We ran r2SCAN on PdCu on a Ga2AsP(001) substrate and found that its interfacial energy per unit area (γ_int) is 0.17 J/m^2.
When I-42d AgAlTe2(101) on P-3m1 HfS2(0001) is calculated with r2SCAN+rVV10 with HSE06 band edges, the valence band discontinuity ΔEv (positive if higher in AgAlTe2) is 1.18 eV and the conduction band discontinuity ΔEc (positive if higher in AgAlTe2) is 1.30 eV.